DFT results

We ran r²SCAN on PtSi [Pnma, No. 62] (MnP structure with b < a < c, under uniaxial tensile stress in the [100] direction) (remark: not checked against measurements; in r2SCAN the structure is unstable, or nearly so, even before it's strained; earlier instabilities weren't tested) and found that its engineering tensile strain at peak stress is 12.5 %.

We ran GGA-PBEsol on TiO2 [P42/mnm, No. 136] (rutile structure, uniaxial tensile stress along [100]) (remark: not checked against measurements; in r2SCAN an instability sets in before the peak) and found that its engineering tensile strain at peak stress is 27.5 %.